{"formula": "Hf1 Mo5 V4", "sg": "P4/mmm", "xc": "DFT-r2SCAN", "unscreened plasma energy of free electrons [eV]": 6.34, "least unscreened plasma energy over polarisations [eV]": 4.82, "lowest plasmon [eV]": 10.97, "plasmonic quality −ε1/ε2 at 633 nm": 0.10, "sunlight absorbed by an opaque piece [%]": 33, "daylight through a 10 nm film [%]": 16}
{"formula": "La3 Pd2 Rh2 Sn4", "sg": "Immm", "xc": "DFT-r2SCAN", "unscreened plasma energy of free electrons [eV]": 2.77, "least unscreened plasma energy over polarisations [eV]": 2.43, "lowest plasmon [eV]": 12.04, "sunlight absorbed by an opaque piece [%]": 49, "daylight through a 10 nm film [%]": 33, "width of hyperbolic range [eV]": 0.00}